At the r2SCAN meta-GGA level, MgHg₃S₂Se₂ (R3m) (lattice fixed to that of MgCd₃S₂Se₂) shows a min. optical phonon freq. at Γ (imag. as negative) of 16.64 cm^-1.